r2SCAN on HSE06 geometries run on 4H-SiC, pair made of an As-on-Si substitution and the C vacancy (AsSi–VC), 4H polytype, charge 0, spin 1/2, on the hexagonal site of Si and the quasi-cubic site of C, about Cs symmetry, nucleus: Si with 4 C at 1.88 to 1.90 Å, 3.06 Å from the atom with the most spin, mean of 2 alike finished: net spin on the atom (in its Voronoi cell) = 0.018 electrons
r2SCAN+rVV10 run on 0°-aligned MoS2/MoS2 bilayer with both layers on AbA sites, at -2% biaxial strain, sites lettered from the bottom, anions in capitals (remark: not checked against measurements) finished: energy relative to AbA BcB stacking = 63.56 meV per unit cell, interlayer spacing between the facing atomic planes = 3.714 Å